Relaxed structures from a DFT study of Co substituting for Al at the Σ5 (210)[001] symmetric tilt grain boundary in CsCl-type NiAl

They can include metastable forms and reference structures, such as a clean host or a free molecule. Learned potentials proposed many of the starting structures, and made any amorphous part.

A periodic cell (Al87CoNi88, net moment 2.1 μB), relaxed in r2SCAN with the first 24 atoms held:
176
Lattice="5.7275 6.4036 0 -5.7275 6.4036 0 0 0 28.8485" pbc="T T T"
Al -2.148 4.396 0.746
Al 0.716 4.396 0.746
Al 3.58 4.396 0.746
Al 0.716 10.8 0.746
Ni -3.58 6.177 1.605
Ni -0.716 6.177 1.605
Ni 2.148 6.177 1.605
Ni 5.012 6.177 1.605
Al 0.716 1.721 1.888
Al -2.148 8.125 1.888
Al 0.716 8.125 1.888
Al 3.58 8.125 1.888
Ni -2.148 4.043 27.233
Ni 0.716 4.044 27.233
Ni 3.58 4.043 27.233
Ni 0.716 10.447 27.233
Al -0.716 2.226 28.099
Al -3.58 8.63 28.099
Al -0.716 8.63 28.099
Al 2.148 8.63 28.099
Ni -5.012 6.721 28.502
Ni -2.148 6.721 28.502
Ni 0.716 6.721 28.502
Ni 3.58 6.721 28.502
Ni -0.716 3.614 2.638
Ni 2.148 3.614 2.639
Ni -0.716 10.018 2.639
Ni 2.148 10.017 2.638
Al -2.148 5.54 3.392
Al 0.716 5.54 3.392
Al 3.58 5.54 3.391
Al 0.717 11.944 3.391
Ni -0.716 1.117 3.926
Ni -3.579 7.519 3.927
Ni -0.716 7.519 3.927
Ni 2.147 7.521 3.925
Al -2.148 2.995 4.582
Al 0.717 2.994 4.583
Al -2.148 9.397 4.583
Al 0.715 9.398 4.583
Ni -3.58 4.893 5.271
Ni -0.716 4.893 5.271
Ni 2.147 4.893 5.269
Ni -0.716 11.297 5.269
Al -5.012 6.835 5.879
Al -2.148 6.833 5.881
Al 0.715 6.835 5.878
Al 3.579 6.836 5.878
Ni -0.716 2.339 6.492
Ni -3.579 8.74 6.495
Ni -0.717 8.74 6.495
Ni 2.147 8.743 6.491
Al -2.149 4.273 7.181
Al 0.718 4.272 7.18
Al 3.579 4.272 7.177
Al 0.712 10.676 7.18
Ni -3.585 6.208 7.826
Ni -0.713 6.208 7.825
Ni 2.148 6.211 7.821
Ni 5.009 6.211 7.821
Al 0.715 1.727 8.439
Al -2.149 8.124 8.444
Al 0.714 8.13 8.439
Al 3.578 8.136 8.437
Ni -0.71 3.669 9.1
Ni 2.154 3.659 9.097
Ni -0.726 10.062 9.097
Ni 2.138 10.072 9.099
Al 3.578 5.566 9.748
Al -2.15 5.564 9.752
Al 0.732 5.562 9.762
Al 0.696 11.965 9.761
Ni -0.719 1.086 10.371
Ni -3.589 7.471 10.377
Ni -0.711 7.471 10.377
Ni 2.146 7.49 10.37
Al -2.15 3.018 10.972
Al 0.723 3.011 10.976
Al -2.15 9.404 10.99
Al 0.705 9.415 10.975
Ni -3.6 4.896 11.693
Ni -0.701 4.896 11.693
Ni 2.191 4.881 11.718
Ni -0.763 11.285 11.718
Al -5.026 6.839 12.318
Al -2.15 6.835 12.311
Al 0.726 6.839 12.318
Al 3.577 6.849 12.289
Ni -0.717 2.37 12.804
Ni -3.584 8.756 12.796
Ni -0.715 8.756 12.797
Ni 2.143 8.774 12.804
Al -2.15 4.174 13.68
Al 0.757 4.177 13.68
Al 0.67 10.582 13.681
Ni -3.589 6.074 14.076
Ni -0.71 6.074 14.076
Ni 2.195 6.086 14.07
Ni 4.959 6.087 14.07
Co -2.151 10.394 14.124
Al -3.567 8.417 15.148
Al -0.736 8.417 15.149
Al -0.714 2 15.156
Al 2.138 8.403 15.156
Ni -5.008 6.631 16.011
Ni -2.151 6.609 16.021
Ni 0.705 6.631 16.012
Ni 3.576 6.642 16.036
Al -3.587 4.669 16.302
Al -0.715 4.669 16.303
Al 2.152 4.68 16.274
Al -0.728 11.084 16.274
Ni -2.152 9.203 17.025
Ni -2.152 2.779 17.056
Ni 0.713 2.781 17.058
Ni 0.711 9.185 17.058
Al -0.712 0.861 17.807
Al -3.578 7.265 17.8
Al -0.724 7.265 17.8
Al 2.137 7.265 17.808
Ni -2.151 5.278 18.338
Ni 0.72 5.28 18.326
Ni 3.577 5.29 18.342
Ni 0.707 11.683 18.326
Al -0.717 3.406 18.995
Al 2.151 3.407 18.988
Al -0.725 9.81 18.988
Al 2.142 9.809 18.996
Ni 0.721 1.509 19.681
Ni -2.15 7.908 19.686
Ni 0.706 7.912 19.682
Ni 3.577 7.91 19.68
Al -3.582 5.968 20.285
Al -0.718 5.968 20.285
Al 2.144 5.97 20.288
Al 5.011 5.97 20.288
Ni -2.15 4.064 20.901
Ni 0.718 4.064 20.901
Ni 3.578 4.064 20.904
Ni 0.71 10.468 20.902
Al -0.716 2.131 21.589
Al -3.58 8.534 21.591
Al -0.719 8.534 21.591
Al 2.145 8.534 21.589
Ni -5.012 6.596 22.225
Ni -2.149 6.592 22.233
Ni 0.714 6.596 22.226
Ni 3.578 6.596 22.225
Al -3.582 4.674 22.85
Al -0.716 4.674 22.85
Al 2.147 4.676 22.851
Al -0.718 11.079 22.852
Ni -2.148 2.74 23.507
Ni 0.716 2.739 23.512
Ni -2.149 9.143 23.511
Ni 0.715 9.142 23.512
Al -0.717 0.835 24.156
Al -3.581 7.238 24.158
Al -0.716 7.239 24.158
Al 2.148 7.239 24.156
Ni -2.148 5.325 24.79
Ni 0.716 5.324 24.79
Ni 3.579 5.325 24.793
Ni 0.715 11.728 24.79
Al -0.717 3.395 25.391
Al 2.147 3.395 25.392
Al -0.716 9.799 25.392
Al 2.148 9.798 25.392
Ni 0.716 1.506 26.103
Ni -2.148 7.91 26.102
Ni 0.716 7.91 26.103
Ni 3.58 7.91 26.103
Al -3.58 5.967 26.725
Al -0.716 5.968 26.725
Al 2.148 5.968 26.725
Al 5.012 5.968 26.725

A periodic cell (Al87CoNi88, net moment 2.3 μB), relaxed in r2SCAN with the first 24 atoms held:
176
Lattice="5.7275 6.4036 0 -5.7275 6.4036 0 0 0 28.8485" pbc="T T T"
Al -2.148 4.396 0.746
Al 0.716 4.396 0.746
Al 3.58 4.396 0.746
Al 0.716 10.8 0.746
Ni -3.58 6.177 1.605
Ni -0.716 6.177 1.605
Ni 2.148 6.177 1.605
Ni 5.012 6.177 1.605
Al 0.716 1.721 1.888
Al -2.148 8.125 1.888
Al 0.716 8.125 1.888
Al 3.58 8.125 1.888
Ni -2.148 4.043 27.233
Ni 0.716 4.044 27.233
Ni 3.58 4.043 27.233
Ni 0.716 10.447 27.233
Al -0.716 2.226 28.099
Al -3.58 8.63 28.099
Al -0.716 8.63 28.099
Al 2.148 8.63 28.099
Ni -5.012 6.721 28.502
Ni -2.148 6.721 28.502
Ni 0.716 6.721 28.502
Ni 3.58 6.721 28.502
Ni -0.716 3.615 2.639
Ni 2.147 3.615 2.64
Ni -0.716 10.019 2.639
Ni 2.149 10.019 2.639
Al -2.146 5.543 3.392
Al 0.715 5.543 3.392
Al 3.579 5.542 3.391
Al 0.717 11.946 3.391
Ni -0.716 1.118 3.925
Ni -3.58 7.523 3.926
Ni -0.716 7.524 3.926
Ni 2.148 7.523 3.926
Al -2.147 2.997 4.583
Al 0.714 2.997 4.583
Al -2.148 9.401 4.582
Al 0.716 9.401 4.582
Ni -3.577 4.896 5.27
Ni -0.716 4.896 5.273
Ni 2.145 4.896 5.27
Ni -0.716 11.301 5.268
Al -5.011 6.838 5.878
Al -2.147 6.839 5.878
Al 0.715 6.839 5.878
Al 3.578 6.838 5.878
Ni -0.716 2.34 6.495
Ni -3.58 8.746 6.491
Ni -0.716 8.749 6.492
Ni 2.148 8.746 6.491
Al -2.147 4.275 7.184
Al 0.714 4.275 7.184
Al 3.577 4.279 7.178
Al 0.716 10.683 7.178
Ni -3.578 6.214 7.819
Ni -0.717 6.215 7.821
Ni 2.144 6.215 7.819
Ni 5.01 6.219 7.82
Al 0.717 1.736 8.442
Al -2.147 8.139 8.436
Al 0.713 8.139 8.437
Al 3.576 8.139 8.442
Ni -0.718 3.668 9.114
Ni 2.15 3.672 9.103
Ni -0.718 10.081 9.093
Ni 2.142 10.075 9.103
Al 3.578 5.58 9.749
Al 0.714 11.983 9.749
Al -2.153 5.569 9.755
Al 0.717 5.569 9.755
Ni -0.717 1.096 10.375
Ni -3.567 7.497 10.374
Ni -0.718 7.485 10.369
Ni 2.131 7.497 10.374
Al -2.162 3.016 10.992
Al 0.726 3.016 10.992
Al -2.137 9.425 10.98
Al 0.702 9.425 10.98
Ni -3.606 4.902 11.711
Ni -0.718 4.89 11.699
Ni 2.17 4.901 11.711
Ni -0.718 11.316 11.702
Al -2.143 6.843 12.308
Al 0.707 6.842 12.308
Al -4.994 6.869 12.292
Al 3.558 6.869 12.292
Ni -0.718 2.362 12.824
Ni -3.541 8.785 12.834
Ni -0.717 8.773 12.822
Ni 2.105 8.785 12.834
Al -2.157 4.179 13.689
Al 0.721 4.179 13.689
Al 3.616 4.202 13.77
Al 0.676 10.606 13.772
Ni 5.009 6.189 14.036
Ni -3.58 6.099 14.082
Ni -0.718 6.088 14.086
Ni 2.145 6.099 14.082
Al -0.72 2.023 15.188
Al -3.605 8.383 15.185
Al -0.72 8.413 15.189
Al 2.166 8.383 15.185
Ni -5.056 6.583 16.019
Ni -2.158 6.612 16.032
Ni 0.719 6.612 16.032
Ni 3.618 6.582 16.02
Co -0.721 10.979 16.154
Al -3.604 4.661 16.311
Al -0.72 4.676 16.319
Al 2.164 4.661 16.312
Ni -2.148 2.785 17.071
Ni 0.708 2.785 17.071
Ni -2.179 9.159 17.072
Ni 0.74 9.158 17.072
Al -0.719 0.854 17.812
Al -3.6 7.249 17.803
Al -0.719 7.248 17.808
Al 2.161 7.249 17.803
Ni -2.169 5.277 18.345
Ni 0.731 5.277 18.346
Ni 3.613 5.262 18.307
Ni 0.675 11.665 18.306
Al -0.719 3.407 19.006
Al 2.15 3.397 19.005
Al -0.719 9.788 18.975
Al 2.139 9.801 19.005
Ni 0.707 1.502 19.687
Ni -2.157 7.889 19.682
Ni 0.72 7.889 19.682
Ni 3.582 7.906 19.687
Al -3.601 5.954 20.28
Al -0.718 5.957 20.29
Al 2.164 5.954 20.28
Al 5.009 5.958 20.288
Ni 3.589 4.047 20.907
Ni -2.158 4.061 20.908
Ni 0.722 4.061 20.908
Ni 0.702 10.451 20.907
Al -0.718 2.129 21.595
Al -3.582 8.525 21.591
Al -0.718 8.518 21.587
Al 2.146 8.525 21.592
Ni -5.016 6.59 22.227
Ni -2.155 6.585 22.224
Ni 0.72 6.585 22.224
Ni 3.581 6.59 22.228
Al -3.587 4.669 22.851
Al -0.718 4.67 22.852
Al 2.152 4.669 22.852
Al -0.717 11.072 22.855
Ni -2.151 2.736 23.513
Ni 0.717 2.736 23.513
Ni -2.147 9.134 23.51
Ni 0.713 9.134 23.51
Al -0.717 0.832 24.158
Al -3.581 7.234 24.157
Al -0.717 7.231 24.155
Al 2.148 7.234 24.157
Ni -2.15 5.32 24.79
Ni 0.717 5.32 24.79
Ni 3.58 5.322 24.792
Ni 0.714 11.725 24.793
Al -0.716 3.392 25.392
Al 2.149 3.392 25.393
Al -0.716 9.795 25.393
Al 2.146 9.795 25.393
Ni 0.716 1.505 26.104
Ni -2.148 7.907 26.101
Ni 0.715 7.907 26.101
Ni 3.579 7.908 26.104
Al -3.58 5.967 26.725
Al -0.716 5.967 26.725
Al 2.148 5.967 26.725
Al 5.012 5.967 26.726

A periodic cell (Al87CoNi88, net moment 2.1 μB), relaxed in r2SCAN with the first 24 atoms held:
176
Lattice="5.7275 6.4036 0 -5.7275 6.4036 0 0 0 28.8485" pbc="T T T"
Al -2.148 4.396 0.746
Al 0.716 4.396 0.746
Al 3.58 4.396 0.746
Al 0.716 10.8 0.746
Ni -3.58 6.177 1.605
Ni -0.716 6.177 1.605
Ni 2.148 6.177 1.605
Ni 5.012 6.177 1.605
Al 0.716 1.721 1.888
Al -2.148 8.125 1.888
Al 0.716 8.125 1.888
Al 3.58 8.125 1.888
Ni -2.148 4.043 27.233
Ni 0.716 4.044 27.233
Ni 3.58 4.043 27.233
Ni 0.716 10.447 27.233
Al -0.716 2.226 28.099
Al -3.58 8.63 28.099
Al -0.716 8.63 28.099
Al 2.148 8.63 28.099
Ni -5.012 6.721 28.502
Ni -2.148 6.721 28.502
Ni 0.716 6.721 28.502
Ni 3.58 6.721 28.502
Ni -0.715 3.611 2.636
Ni 2.148 3.612 2.637
Ni -0.716 10.015 2.637
Ni 2.149 10.015 2.637
Al -2.147 5.534 3.388
Al 0.715 5.534 3.388
Al 3.579 5.534 3.388
Al 0.717 11.937 3.387
Ni -0.716 1.108 3.923
Ni -3.58 7.512 3.924
Ni -0.716 7.512 3.924
Ni 2.148 7.512 3.924
Al -2.147 2.983 4.577
Al 0.715 2.983 4.577
Al -2.149 9.387 4.576
Al 0.716 9.387 4.576
Ni -3.579 4.878 5.264
Ni -0.716 4.879 5.266
Ni 2.147 4.878 5.264
Ni -0.716 11.283 5.261
Al -5.012 6.818 5.87
Al -2.148 6.818 5.872
Al 0.715 6.818 5.872
Al 3.579 6.818 5.871
Ni -0.717 2.319 6.487
Ni -3.58 8.722 6.483
Ni -0.716 8.723 6.482
Ni 2.147 8.722 6.484
Al -2.149 4.249 7.171
Al 0.714 4.249 7.171
Al 3.579 4.25 7.168
Al 0.714 10.654 7.168
Ni -3.583 6.184 7.809
Ni -0.718 6.184 7.815
Ni 2.148 6.184 7.809
Ni 5.01 6.186 7.808
Al 0.715 1.701 8.43
Al -2.15 8.102 8.428
Al 0.714 8.102 8.428
Al 3.577 8.105 8.43
Ni -0.718 3.633 9.091
Ni 2.151 3.633 9.081
Ni -0.718 10.039 9.083
Ni 2.14 10.036 9.081
Al -2.159 5.53 9.738
Al 0.722 5.53 9.738
Al 3.582 5.537 9.739
Al 0.709 11.94 9.739
Ni -0.719 1.059 10.366
Ni -3.588 7.449 10.364
Ni -0.719 7.437 10.357
Ni 2.15 7.449 10.364
Al -2.161 2.976 10.97
Al 0.724 2.976 10.97
Al -2.147 9.373 10.958
Al 0.709 9.373 10.959
Ni -3.606 4.85 11.695
Ni -0.719 4.852 11.666
Ni 2.168 4.851 11.695
Ni -0.719 11.262 11.691
Al -5.014 6.807 12.299
Al -2.155 6.784 12.284
Al 0.717 6.784 12.284
Al 3.577 6.807 12.299
Ni -0.718 2.335 12.798
Ni -3.563 8.722 12.812
Ni -0.72 8.693 12.761
Ni 2.126 8.722 12.812
Al 3.594 4.136 13.71
Al -2.153 4.151 13.668
Al 0.715 4.151 13.668
Al 0.695 10.538 13.71
Ni -3.574 6.076 14.089
Ni -0.718 6.069 14.074
Ni 2.136 6.077 14.089
Ni 5.01 6.085 14.074
Co -0.72 8.656 15.109
Al -0.72 2.009 15.154
Al -3.502 8.434 15.177
Al 2.062 8.434 15.177
Ni -5.012 6.645 16.016
Ni 3.574 6.644 16.016
Ni -2.079 6.68 15.997
Ni 0.64 6.68 15.996
Al -3.562 4.719 16.317
Al -0.72 4.681 16.306
Al 2.122 4.719 16.317
Al -0.72 11.056 16.277
Ni -2.159 2.794 17.042
Ni 0.719 2.794 17.042
Ni -2.172 9.219 17.129
Ni 0.734 9.219 17.129
Al -0.719 0.873 17.798
Al -3.571 7.273 17.794
Al -0.719 7.318 17.804
Al 2.133 7.272 17.794
Ni -2.132 5.305 18.34
Ni 0.694 5.305 18.34
Ni 3.573 5.309 18.342
Ni 0.717 11.712 18.341
Al -0.719 3.415 18.991
Al 2.129 3.432 19.006
Al -0.718 9.844 19.02
Al 2.161 9.835 19.007
Ni 0.713 1.512 19.677
Ni -2.156 7.94 19.684
Ni 0.72 7.94 19.684
Ni 3.577 7.916 19.677
Al -3.575 5.987 20.288
Al -0.718 5.995 20.288
Al 2.139 5.986 20.289
Al 5.01 5.983 20.293
Ni -2.141 4.08 20.91
Ni 0.705 4.08 20.91
Ni 3.569 4.084 20.917
Ni 0.723 10.487 20.917
Al -0.718 2.14 21.59
Al -3.587 8.549 21.593
Al 2.152 8.549 21.593
Al -0.718 8.554 21.594
Ni -5.012 6.606 22.228
Ni -2.148 6.617 22.225
Ni 0.714 6.617 22.225
Ni 3.577 6.606 22.229
Al -3.575 4.69 22.857
Al -0.717 4.692 22.856
Al 2.141 4.69 22.857
Al -0.717 11.091 22.857
Ni -2.146 2.75 23.511
Ni 0.713 2.75 23.511
Ni -2.151 9.155 23.512
Ni 0.718 9.155 23.512
Al -0.716 0.843 24.158
Al -3.581 7.248 24.158
Al -0.717 7.25 24.158
Al 2.147 7.248 24.158
Ni -2.147 5.334 24.796
Ni 0.714 5.334 24.796
Ni 3.579 5.332 24.794
Ni 0.716 11.735 24.794
Al -0.716 3.401 25.393
Al 2.146 3.401 25.393
Al -0.716 9.804 25.392
Al 2.149 9.805 25.393
Ni 0.715 1.51 26.104
Ni -2.149 7.914 26.104
Ni 0.716 7.914 26.104
Ni 3.58 7.914 26.104
Al -3.58 5.97 26.727
Al -0.716 5.971 26.727
Al 2.148 5.971 26.727
Al 5.012 5.97 26.726

A periodic cell (Al87CoNi88, net moment 2.4 μB), relaxed in r2SCAN with the first 24 atoms held:
176
Lattice="5.7275 6.4036 0 -5.7275 6.4036 0 0 0 28.8485" pbc="T T T"
Al -2.148 4.396 0.746
Al 0.716 4.396 0.746
Al 3.58 4.396 0.746
Al 0.716 10.8 0.746
Ni -3.58 6.177 1.605
Ni -0.716 6.177 1.605
Ni 2.148 6.177 1.605
Ni 5.012 6.177 1.605
Al 0.716 1.721 1.888
Al -2.148 8.125 1.888
Al 0.716 8.125 1.888
Al 3.58 8.125 1.888
Ni -2.148 4.043 27.233
Ni 0.716 4.044 27.233
Ni 3.58 4.043 27.233
Ni 0.716 10.447 27.233
Al -0.716 2.226 28.099
Al -3.58 8.63 28.099
Al -0.716 8.63 28.099
Al 2.148 8.63 28.099
Ni -5.012 6.721 28.502
Ni -2.148 6.721 28.502
Ni 0.716 6.721 28.502
Ni 3.58 6.721 28.502
Ni -0.716 3.613 2.638
Ni 2.148 3.614 2.639
Ni -0.716 10.017 2.638
Ni 2.148 10.017 2.639
Al -2.148 5.538 3.389
Al 0.716 5.538 3.389
Al 3.58 5.538 3.389
Al 0.716 11.942 3.389
Ni -0.716 1.114 3.925
Ni -3.58 7.518 3.924
Ni -0.716 7.518 3.924
Ni 2.148 7.518 3.924
Al -2.148 2.991 4.58
Al 0.715 2.99 4.58
Al -2.148 9.394 4.58
Al 0.716 9.394 4.58
Ni -3.58 4.888 5.266
Ni -0.716 4.888 5.266
Ni 2.147 4.888 5.266
Ni -0.716 11.291 5.266
Al -5.013 6.829 5.874
Al -2.148 6.83 5.873
Al 0.715 6.829 5.873
Al 3.579 6.829 5.874
Ni -0.717 2.331 6.49
Ni -3.581 8.734 6.489
Ni -0.716 8.735 6.489
Ni 2.148 8.734 6.489
Al -2.148 4.265 7.174
Al 0.714 4.265 7.174
Al 3.578 4.264 7.174
Al 0.716 10.668 7.175
Ni -3.581 6.202 7.811
Ni -0.717 6.204 7.812
Ni 2.146 6.202 7.811
Ni 5.01 6.202 7.813
Al 0.714 1.717 8.437
Al -2.15 8.123 8.436
Al 0.715 8.122 8.436
Al 3.579 8.12 8.437
Ni -0.718 3.652 9.091
Ni 2.143 3.654 9.092
Ni -0.718 10.06 9.092
Ni 2.148 10.058 9.092
Al -2.149 5.559 9.74
Al 0.713 5.559 9.74
Al 3.575 5.559 9.742
Al 0.717 11.962 9.741
Ni -0.718 1.064 10.38
Ni -3.581 7.472 10.376
Ni -0.718 7.473 10.374
Ni 2.145 7.472 10.376
Al -2.149 2.996 10.973
Al 0.713 2.996 10.973
Al -2.15 9.405 10.971
Al 0.713 9.404 10.971
Ni -3.577 4.887 11.688
Ni -0.718 4.884 11.684
Ni 2.14 4.888 11.688
Ni -0.718 11.295 11.682
Al -5.006 6.825 12.317
Al -2.146 6.83 12.308
Al 0.709 6.83 12.309
Al 3.57 6.826 12.317
Ni -0.718 2.341 12.81
Ni -3.576 8.754 12.809
Ni -0.719 8.757 12.809
Ni 2.14 8.754 12.809
Al -2.146 4.155 13.676
Al 0.71 4.156 13.675
Al 3.578 4.171 13.675
Al 0.714 10.574 13.675
Ni -3.56 6.069 14.095
Ni -0.718 6.069 14.093
Ni 2.125 6.069 14.094
Ni 5.01 6.076 14.085
Al -0.719 1.992 15.172
Al -3.584 8.395 15.166
Al -0.718 8.399 15.17
Al 2.147 8.395 15.166
Ni -5.007 6.621 16.036
Ni 3.57 6.621 16.035
Ni -2.139 6.626 16.052
Ni 0.704 6.625 16.051
Al -3.586 4.666 16.311
Al -0.718 4.667 16.309
Al 2.15 4.666 16.311
Al -0.718 11.081 16.311
Ni -2.153 2.776 17.059
Ni 0.714 2.776 17.06
Ni -2.146 9.177 17.052
Ni 0.71 9.178 17.05
Al -0.718 0.855 17.813
Al -3.574 7.263 17.82
Co -0.718 7.268 17.825
Al 2.138 7.263 17.82
Ni -2.138 5.285 18.332
Ni 0.7 5.286 18.332
Ni 3.578 5.279 18.346
Ni 0.714 11.682 18.346
Al -0.718 3.401 19.002
Al 2.136 3.414 18.997
Al -0.718 9.789 18.988
Al 2.154 9.817 18.998
Ni 0.713 1.506 19.689
Ni -2.158 7.914 19.69
Ni 0.722 7.912 19.691
Ni 3.579 7.909 19.689
Al -3.583 5.966 20.294
Al -0.718 5.982 20.271
Al 2.148 5.966 20.295
Al 5.01 5.966 20.294
Ni -2.143 4.07 20.911
Ni 0.708 4.069 20.912
Ni 3.58 4.06 20.901
Ni 0.712 10.465 20.901
Al -0.717 2.131 21.595
Al -3.579 8.536 21.59
Al -0.717 8.536 21.596
Al 2.145 8.536 21.59
Ni -5.013 6.599 22.233
Ni -2.146 6.597 22.225
Ni 0.712 6.597 22.225
Ni 3.579 6.599 22.233
Al -3.582 4.677 22.852
Al -0.717 4.679 22.854
Al 2.148 4.677 22.852
Al -0.717 11.08 22.852
Ni -2.151 2.741 23.511
Ni 0.717 2.74 23.511
Ni -2.149 9.145 23.515
Ni 0.716 9.145 23.515
Al -0.717 0.837 24.161
Al -3.579 7.239 24.158
Al -0.716 7.24 24.158
Al 2.146 7.239 24.158
Ni -2.148 5.324 24.791
Ni 0.715 5.325 24.791
Ni 3.579 5.326 24.793
Ni 0.716 11.729 24.793
Al -0.716 3.395 25.392
Al 2.147 3.396 25.393
Al -0.716 9.799 25.393
Al 2.148 9.799 25.394
Ni 0.717 1.506 26.103
Ni -2.148 7.91 26.104
Ni 0.716 7.91 26.104
Ni 3.579 7.91 26.104
Al -3.579 5.968 26.726
Al -0.716 5.968 26.726
Al 2.147 5.968 26.726
Al 5.012 5.968 26.726

A periodic cell (Al87CoNi88, net moment 2.4 μB), relaxed in r2SCAN with the first 24 atoms held:
176
Lattice="5.7275 6.4036 0 -5.7275 6.4036 0 0 0 28.8485" pbc="T T T"
Al -2.148 4.396 0.746
Al 0.716 4.396 0.746
Al 3.58 4.396 0.746
Al 0.716 10.8 0.746
Ni -3.58 6.177 1.605
Ni -0.716 6.177 1.605
Ni 2.148 6.177 1.605
Ni 5.012 6.177 1.605
Al 0.716 1.721 1.888
Al -2.148 8.125 1.888
Al 0.716 8.125 1.888
Al 3.58 8.125 1.888
Ni -2.148 4.043 27.233
Ni 0.716 4.044 27.233
Ni 3.58 4.043 27.233
Ni 0.716 10.447 27.233
Al -0.716 2.226 28.099
Al -3.58 8.63 28.099
Al -0.716 8.63 28.099
Al 2.148 8.63 28.099
Ni -5.012 6.721 28.502
Ni -2.148 6.721 28.502
Ni 0.716 6.721 28.502
Ni 3.58 6.721 28.502
Ni -0.715 3.614 2.638
Ni 2.148 3.614 2.638
Ni -0.715 10.018 2.638
Ni 2.148 10.017 2.638
Al -2.148 5.539 3.39
Al 0.714 5.54 3.389
Al 3.58 5.539 3.389
Al 0.718 11.943 3.389
Ni -0.716 1.115 3.924
Ni -3.579 7.519 3.925
Ni -0.716 7.519 3.925
Ni 2.147 7.519 3.923
Al -2.148 2.993 4.579
Al 0.716 2.992 4.581
Al -2.148 9.396 4.58
Al 0.716 9.396 4.581
Ni -3.58 4.891 5.269
Ni -0.716 4.89 5.27
Ni 2.145 4.891 5.263
Ni -0.714 11.295 5.263
Al -5.012 6.833 5.875
Al -2.148 6.835 5.873
Al 0.715 6.833 5.875
Al 3.579 6.832 5.874
Ni -0.718 2.334 6.488
Ni -3.578 8.74 6.495
Ni -0.718 8.74 6.495
Ni 2.148 8.738 6.488
Al -2.149 4.265 7.178
Al 0.714 4.269 7.177
Al 3.579 4.272 7.167
Al 0.716 10.672 7.177
Ni -3.575 6.21 7.81
Ni -0.723 6.209 7.81
Ni 2.148 6.204 7.815
Ni 5.009 6.204 7.815
Al 0.713 1.719 8.433
Al 0.716 8.122 8.433
Al 3.578 8.122 8.439
Al -2.149 8.133 8.45
Ni -0.716 3.652 9.097
Ni 2.14 3.663 9.078
Ni -0.711 10.066 9.077
Ni 2.144 10.055 9.097
Al 3.578 5.55 9.746
Al -2.15 5.551 9.739
Al 0.709 5.566 9.741
Al 0.719 11.969 9.74
Ni -0.713 1.071 10.374
Ni -3.577 7.468 10.37
Ni -0.724 7.468 10.37
Ni 2.141 7.475 10.375
Co -2.149 9.408 10.939
Al -2.15 2.994 10.977
Al 0.739 2.999 10.968
Al 0.689 9.402 10.968
Ni -3.592 4.878 11.681
Ni -0.71 4.877 11.681
Ni 2.16 4.889 11.684
Ni -0.732 11.292 11.683
Al -5.01 6.825 12.306
Al -2.15 6.822 12.291
Al 0.71 6.824 12.305
Al 3.578 6.843 12.313
Ni -0.697 2.349 12.806
Ni -3.543 8.765 12.796
Ni -0.755 8.764 12.797
Ni 2.124 8.752 12.806
Al -2.15 4.152 13.664
Al 0.72 4.164 13.675
Al 3.578 4.184 13.671
Al 0.707 10.568 13.676
Ni -3.572 6.066 14.077
Ni -0.728 6.066 14.077
Ni 2.137 6.085 14.081
Ni 5.017 6.085 14.081
Al -0.722 1.998 15.171
Al -3.587 8.401 15.154
Al -0.716 8.401 15.155
Al 2.146 8.402 15.171
Ni -5.008 6.621 16.029
Ni -2.151 6.624 16.025
Ni 0.706 6.621 16.029
Ni 3.576 6.619 16.03
Al -3.581 4.67 16.312
Al -0.722 4.67 16.312
Al 2.143 4.673 16.308
Al -0.719 11.077 16.308
Ni -2.153 2.777 17.065
Ni 0.715 2.779 17.057
Ni -2.152 9.185 17.054
Ni 0.708 9.183 17.057
Al -0.718 0.855 17.811
Al -3.581 7.26 17.811
Al -0.721 7.26 17.811
Al 2.143 7.258 17.811
Ni -2.151 5.279 18.345
Ni 0.713 5.279 18.344
Ni 3.577 5.279 18.345
Ni 0.714 11.682 18.344
Al -0.718 3.403 19
Al 2.146 3.403 19
Al -0.719 9.807 19
Al 2.144 9.806 19
Ni 0.714 1.506 19.687
Ni -2.15 7.909 19.689
Ni 0.712 7.909 19.687
Ni 3.577 7.91 19.686
Al -3.582 5.967 20.294
Al -0.718 5.967 20.294
Al 2.145 5.967 20.294
Al 5.01 5.967 20.294
Ni -2.15 4.062 20.909
Ni 0.714 4.062 20.909
Ni 3.578 4.062 20.908
Ni 0.714 10.466 20.909
Al -0.717 2.129 21.595
Al -3.582 8.533 21.596
Al -0.718 8.533 21.596
Al 2.146 8.533 21.595
Ni -5.013 6.594 22.232
Ni -2.149 6.594 22.232
Ni 0.715 6.594 22.232
Ni 3.578 6.595 22.23
Al -3.581 4.674 22.856
Al -0.717 4.674 22.856
Al 2.147 4.674 22.855
Al -0.717 11.078 22.855
Ni -2.149 2.739 23.514
Ni 0.715 2.738 23.514
Ni -2.149 9.142 23.514
Ni 0.715 9.142 23.514
Al -0.717 0.834 24.16
Al -3.58 7.238 24.16
Al -0.717 7.238 24.16
Al 2.147 7.238 24.16
Ni -2.148 5.324 24.794
Ni 0.716 5.324 24.794
Ni 3.579 5.324 24.794
Ni 0.715 11.727 24.794
Al -0.716 3.395 25.394
Al 2.147 3.394 25.394
Al -0.716 9.798 25.394
Al 2.147 9.798 25.394
Ni 0.716 1.506 26.105
Ni -2.148 7.909 26.105
Ni 0.716 7.909 26.105
Ni 3.58 7.91 26.104
Al -3.58 5.967 26.727
Al -0.716 5.968 26.727
Al 2.148 5.968 26.727
Al 5.011 5.968 26.727
